When PdBa2P3 (P21/c) (crystal structure from r²SCAN, cell edges a, b, c in order of increasing length) is calculated with PBEsol (remark: without dispersion, so weakly bound layers or chains may lie too far apart), the product of bulk resistivity and electron mean free path ρ_0λ (constant λ, conductivity averaged over directions) is 47.0 ×10⁻¹⁶ Ω m². When LaNi2Si (R-3m) is calculated with HSE06 (remark: not checked against measurements), the resistivity–mean free path product for transport along a, constant-λ approximation is 9.24 ×10⁻¹⁶ Ω m², the c-axis ρ₀λ figure of merit in the constant-mean-free-path approximation is 25.5 ×10⁻¹⁶ Ω m² and the direction-averaged ρ₀λ product (constant mean free path approximation) is 11.7 ×10⁻¹⁶ Ω m². We ran HSE06 on PbGa5Ba5 (P-6m2) (relaxed using the r2SCAN functional) and found that its resistivity–mean free path product for transport along a, constant-λ approximation is 34.4 ×10⁻¹⁶ Ω m², its c-axis ρ₀λ figure of merit in the constant-mean-free-path approximation is 44.5 ×10⁻¹⁶ Ω m² and its product of bulk resistivity and electron mean free path ρ_0λ (constant λ, conductivity averaged over directions) is 37.2 ×10⁻¹⁶ Ω m². We ran PBEsol on NiLaP (P63/mmc) (relaxed using the r2SCAN functional) and found that its resistivity–mean free path product for transport along a, constant-λ approximation is 19.2 ×10⁻¹⁶ Ω m², its c-axis ρ₀λ figure of merit in the constant-mean-free-path approximation is 68.5 ×10⁻¹⁶ Ω m² and its product of bulk resistivity and electron mean free path ρ_0λ (constant λ, conductivity averaged over directions) is 25.3 ×10⁻¹⁶ Ω m². We ran r2SCAN on Nb5Ge3B (P63/mcm) (relaxed using the r2SCAN functional) and found that its resistivity–mean free path product for transport along a, constant-λ approximation is 18.0 ×10⁻¹⁶ Ω m², its c-axis ρ₀λ figure of merit in the constant-mean-free-path approximation is 13.2 ×10⁻¹⁶ Ω m² and its product of bulk resistivity and electron mean free path ρ_0λ (constant λ, conductivity averaged over directions) is 16.0 ×10⁻¹⁶ Ω m². When Al3Pd2La (P6/mmm) (relaxed using the r2SCAN functional) is calculated with LAK, the resistivity–mean free path product for transport along a, constant-λ approximation is 10.7 ×10⁻¹⁶ Ω m², the c-axis ρ₀λ figure of merit in the constant-mean-free-path approximation is 16.0 ×10⁻¹⁶ Ω m² and the product of bulk resistivity and electron mean free path ρ_0λ (constant λ, conductivity averaged over directions) is 12.0 ×10⁻¹⁶ Ω m². When weberite-type Ag2Te2O7 (r²SCAN geometry, a < c < b setting) is calculated with r2SCAN + SOC (remark: its Fermi surface is small, so slight doping could change this greatly; it has a gap, or nearly one, in some functional, so may be no metal), the resistivity–mean free path product for transport along a, constant-λ approximation is 337 ×10⁻¹⁶ Ω m², the (ρ₀λ)_b, constant mean free path is 214 ×10⁻¹⁶ Ω m², the c-axis ρ₀λ figure of merit in the constant-mean-free-path approximation is 391 ×10⁻¹⁶ Ω m² and the product of bulk resistivity and electron mean free path ρ_0λ (constant λ, conductivity averaged over directions) is 294 ×10⁻¹⁶ Ω m². We ran PBEsol on Pd4BaB (Pnma) (geometry optimized at the r²SCAN level, axis convention b < a < c) and found that its resistivity–mean free path product for transport along a, constant-λ approximation is 18.2 ×10⁻¹⁶ Ω m², its (ρ₀λ)_b, constant mean free path is 34.4 ×10⁻¹⁶ Ω m², its c-axis ρ₀λ figure of merit in the constant-mean-free-path approximation is 54.9 ×10⁻¹⁶ Ω m² and its product of bulk resistivity and electron mean free path ρ_0λ (constant λ, conductivity averaged over directions) is 29.4 ×10⁻¹⁶ Ω m².